Simulation summary

crystal & symmetry & system & method & remark & result \\
\hline
3C-SiC & - & +2% uniaxial strain along [110] & PET-MAD-S 1.6 (machine-learned potential) & - & total energy per atom referenced to zero strain 5.414 meV atom⁻¹; uniaxial stress (tension positive) 8.187 GPa \\
Mn$_3$NiN & P$\bar{4}$m2 & -1.2% biaxial strain in the (001) plane & SevenNet-l3i5 (machine-learned potential) & doubtful & total energy per atom referenced to zero strain 1.521 meV atom⁻¹; average of the two in-plane principal stresses (tension taken as positive) -1.547 GPa \\
YSc$_2$InN$_4$ & I4/mmm & +4.5% shear strain between [110] and [001] & PET-MAD-S 1.6+D3(BJ) (machine-learned potential) & - & total energy per atom referenced to zero strain 9.975 meV atom⁻¹; σ$_{shear}$ 5.758 GPa \\
Mn$_2$PtGa & Pmmm & -1% uniaxial strain along [010] & MACE-MPA-0 (machine-learned potential) & - & total energy per atom referenced to zero strain 0.355 meV atom⁻¹; uniaxial stress (tension positive) -0.717 GPa \\